Calculated properties

With r2SCAN with HSE06 band edges, we obtain for O on As's site in Ti2Ir2BiAs (Pm) (site 1b at 0.12 0.5 0.88) (remark: further charges may be stable) an acceptor ionization energy (0/-) of 0.17 eV, an acceptor level (0/-) below Ec of 1.07 eV, a double acceptor level (-/2-) above Ev of 0.82 eV, a double acceptor level (-/2-) below Ec of 0.42 eV, a triple acceptor level (2-/3-) above Ev of 0.85 eV and a triple acceptor level (2-/3-) below Ec of 0.40 eV.

Calculations on As as a dilute alloying solute in Sc2Ru5GaSi2 (P4/mbm) with r2SCAN (remark: it replaces Ga) yield a solution energy E_sol at solute saturation of 0.91 eV and a relaxation volume ΔV_rel of -0.5 Å³ per solute atom.

Calculations on a random alloy of As2S2.688Se0.312 (P21/c) with HSE06 yield a calculated electronic band gap of 2.62 eV.

With r2SCAN with HSE06 band edges, we obtain for CuGeAsS (R3m) a p-type pinning level above the valence band edge of -0.77 eV and a depth of the n-type pinning level below EC of -0.48 eV.

With HSE06, we obtain for a barium-on-cesium substitution (Ba_Cs) in CsLiHgS2 (Cmme) a transition level (+/-) above Ev of 2.64 eV and a transition level (+/-) below Ec of 0.85 eV.

With HSE06, we obtain for a nitrogen-on-oxygen substitution (N_O) in BiCuOSe (P4/nmm) an acceptor ionization energy (0/-) of 0.00 eV and an acceptor level (0/-) below Ec of 1.13 eV.

Calculations on the BaAuP (10-10) surface (P6_3/mmc) (terminated by half a plane of Ba over AuP) with r2SCAN+rVV10 yield a surface formation energy of 1.04 J m-2.

Calculations on In vacancy in In2AsP (I-42d) with r2SCAN+rVV10 with HSE06 band edges (remark: further charges may be stable) yield a no-phonon line energy for hole trapping by the defect in charge state -3 of 0.68 eV, a relaxation energy for hole capture in charge state -3 of 0.08 eV, a PL peak position for radiative hole capture by the -3 charge state of 0.59 eV and a FWHM at 300 K of the luminescence from hole capture by a centre of charge -3 of 0.15 eV.